First-principles data

hydroxylated anatase TiO2(001), with 4.7 terminal OH per nm², surface Ti atom (bonded to 4 O, and to 2 N of the adsorbate; 1.4 Å below the adsorbate-free surface's top heavy atom) beside the adsorbed product of the step OH* + N2H4 → NHNH2* + H2O, coverage 0.78 per nm² by r²SCAN+rVV10 (remark: the real surface's full reconstruction is left out; the product may have lower forms) → shortest bond length Ti-O 1.78 Å, longest bond length Ti-O 2.05 Å, shortest bond length Ti-N (to the adsorbate) 1.97 Å, longest bond length Ti-N (to the adsorbate) 2.14 Å
β-Si₃N₄(0001) surface with 6.0 NH₂/nm² and 6.0 NH/nm², recoil ejection of N from the surface, N recoil perpendicular to and away from the surface, site 2.10 Å below the outermost atom, 3 N–Si surface bonds, cell area 1.50 nm², 0 K by RPBE on r²SCAN geometries (remark: not checked against measurements) → frozen-atom removal energy (to take neutral N far away with every atom frozen) 10.81 eV
VSi2 [P6222], randomly placed interstitial O atoms, 12.2 per 100 lattice sites, begun with parallel moments by LDA on PBEsol geometries (remark: the interstitials may not be on their most stable site) → density of states at the Fermi level 0.46 states/(eV atom)
distorted cubic TaN(100) without adsorbates, C atom (in C12H30N4W; bonded to N and 3 C; one of 2 alike) of reacted W(NtBu)2(NMe2)2 (split into C10H24N3W (on N and Ta) and C2H6N (on Ta)), adsorbed at an areal density of 0.65/nm² by r²SCAN ΔSCF on r²SCAN+rVV10 geometries (remark: its lab check passed, but had no case like this; the thin slab distorts; the surface is metastable, as it has a lower form; the slab is probably too thin, so it may be 0.4 eV off; other products may be lower; the hole is probably overscreened in this small cell) → core-level C 1s binding energy (from the Fermi level, calibrated to one measured line) 286.69 eV
2H-aluminum nitride, aluminum-site scandium next to aluminum-site hafnium, charge 0, spin 1/2, about C1 symmetry, nucleus: N with 3 Al at 1.87 to 1.90 Å and 1 Hf at 2.09 Å, 4.88 Å from the atom with the most spin by HSE06 hybrid DFT → net p spin on the atom (in its PAW sphere) 0.015 electrons
aqueous cleavage of the Ti-N bond of Ti(OOH)(OH)2-NHTi(OH)3 (a cluster model of titanium nitride in peroxide) by HF2⁻, alternative path (not the lowest found) with the incoming ligand adding to the metal first, 3 extra explicit waters, 1 M etchant by ωB97M-V/SMD//B3LYP-D4 (remark: this method missed its lab check; the metal has fewer neighbors than in many solids, so may react far more easily than its film; the metal may hold too few waters; ωB97M-V's barriers on metals are below measured ones; forms with a further bridge, which can be much lower, were left out) → Gibbs energy barrier at 25 °C (largest rise from the reactants or any minimum reached first) 30.4 kJ/mol
Si-terminated bare CoSi₂(111) surface (outermost trilayer Si-Co-Si), Mo atom (bonded to O and 4 Cl, and to Si and Co of the surface) of intact adsorbed MoOCl4, adsorbed at an areal density of 0.91/nm² by r²SCAN+rVV10 (remark: partly dissociated, with a bond stretched by over 18%; at best metastable, as a reacted form is lower) → bond length Mo-O 1.90 Å, shortest bond length Mo-Cl 2.30 Å, longest bond length Mo-Cl 2.84 Å, bond length Mo-Si (to the surface) 2.61 Å, bond length Mo-Co (to the surface) 2.82 Å, height above the adsorbate-free surface's top heavy atom 1.9 Å
N6 Ta5 [P6₃/mcm], interstitial zirconium diffusion by r2SCAN meta-GGA → Bader charge of Zr (at the transition state) 1.88 e, magnetic moment of Zr (at the transition state) 0 μB, relaxation volume (at the transition state) 20.2 Å³, shortest Zr-N distance (at the transition state) 1.99 Å
Σ3 (11-1)/(-1-15)[1-10] asymmetric tilt grain boundary in fcc Cu, uniaxial strain along the GB normal at 0 K with no lateral strain, 39-site bicrystal supercell, shortest dimension 2.5 Å, 14 Å between GBs, E_cut = 450 eV, zero strain at the clean bicrystal length, positive in tension by RPBE → normal stress (at 0% strain) -0.3 GPa, normal stress (at 3% strain) 4.3 GPa, normal stress (at 6% strain) 8.0 GPa, normal stress (at 9% strain) 10.8 GPa, normal stress (at 12% strain) 12.1 GPa, normal stress (at 15% strain) 13.2 GPa
initially bare Al(110), then modified (added Br: 4.4 per nm²), recoil ejection of AlBr from the surface, kick along the outward normal to the group AlBr as a whole, which has 7 Al-Al bonds to the surface and whose Al lies 2.31 Å below the highest atom, 0.90 nm² cell at 0 K, one trajectory after a recoil of 3.15 eV by r²SCAN molecular dynamics → force pulling the AlBr back (at 23.21 fs) 1.13 eV/Å, force pulling the AlBr back (at 46.58 fs) 1.32 eV/Å, force pulling the AlBr back (at 73.85 fs) 1.16 eV/Å, force pulling the AlBr back (at 105.02 fs) 0.89 eV/Å, force pulling the AlBr back (at 147.87 fs) 0.79 eV/Å, force pulling the AlBr back (at 202.41 fs) 0.47 eV/Å
water-induced splitting of the Si–N linkage of SiF₃-N(SiH₃)₂ (a molecular model of silicon nitride) in aqueous media, no further explicit solvent waters, etchant at 1 M, associative alternative path, not the lowest located by r²SCAN-D4/SMD//B3LYP-D4 (remark: this method missed its lab check; ωB97M-V's Si-N barriers are far below those from measured etch rates) → Gibbs energy barrier at 25 °C (largest rise from the reactants or any minimum reached first) 102.3 kJ/mol
amorphous indium gallium zinc oxide with an atomic ratio of In:Ga:Zn = 1:3:2, hydroxyl's O at interstitial H (charge +1) by r²SCAN with a full core hole (remark: such values missed their lab check; a learned potential made the glass; some sites include a lasting rearrangement of the glass) → scatter (1σ) of the shift of the centroid of the O K-edge absorption (over 35 sites) 0.25 eV, shift of the centroid of the O K-edge absorption (relative to the same atom without the defect, mean over the 3 sites where it's bonded to 2 Ga) 0.79 eV, shift of the centroid of the O K-edge absorption (relative to the same atom without the defect, mean over the 5 sites where it's bonded to 1 Ga and 1 Zn) 0.84 eV, shift of the centroid of the O K-edge absorption (relative to the same atom without the defect, mean over the 3 sites where it's bonded to 1 Ga and 2 Zn) 1.06 eV, shift of the centroid of the O K-edge absorption (relative to the same atom without the defect, mean over the 6 sites where it's bonded to 1 In and 1 Ga) 0.97 eV, shift of the centroid of the O K-edge absorption (relative to the same atom without the defect, mean over the 4 sites where it's bonded to 1 In, 1 Ga and 1 Zn) 0.73 eV
(110) surface of AlAs, otherwise clean, reaction CH3* + H* → CH4(g) (recombinative desorption) at two top atoms that face each other across a trough (Al-CH3 and As-H), slab area 1.36 nm² per cell by rev-vdW-DF2//r²SCAN+rVV10 (remark: r2SCAN+rVV10 missed its lab check on barriers) → activation barrier 1.01 eV, reverse barrier (from the adsorbed products) 1.60 eV
hafnia (HfO₂) [Pca2₁], hafnium-site tantalum next to hafnium-site scandium, charge -1, spin 1/2, about C1 symmetry, nucleus: Hf with 7 O at 2.04 to 2.25 Å, 3.51 Å from the atom with the most spin by r²SCAN on HSE06 geometries (remark: hardly checked against measurements for such a metal; the electron may be partly the host's own; the isotropic part lacks core polarization) → isotropic ¹⁷⁷Hf hyperfine coupling a 8.11 MHz, axial ¹⁷⁷Hf hyperfine coupling b (A∥ = a + 2b) -0.27 MHz
reaction [Cr(HSO₄)(H₂O)₅]²⁺ ⇌ [Cr(SO₄)(H₂O)₅]⁺ + H⁺ in aqueous solution, ligand, in any protonation state: sulfate by PBE0-D3(BJ)/SMD//B3LYP-D4 with no outer waters and a literature proton hydration energy (remark: the same calculation in ωB97M-V/SMD missed its lab check; the method's mean absolute error on like measurements is 4.1 log units) → pKa at 25 °C -9.2
a Si vacancy near the interface of HfSiO4 on Si(001), 0.4 Å into the Si from interface 1, the upper (001) face of Si against HfSiO4, at a site bonded to 2 O + 2 Si by HSE06 hybrid DFT (remark: one site in one model; a metastable level; includes a wider rearrangement of the stack; not converged with the cell's size; this method missed its lab check) → vertical level above valence band of Si (charge -1 to -2) 1.27 eV, relaxation energy after the vertical transition (charge -1 to -2) 0.41 eV, vertical level above valence band of Si (charge -2 to -1) 0.51 eV, relaxation energy after the vertical transition (charge -2 to -1) 0.35 eV, mass-weighted displacement ΔQ between the charge states (-1/-2) 7.1 amu^½ Å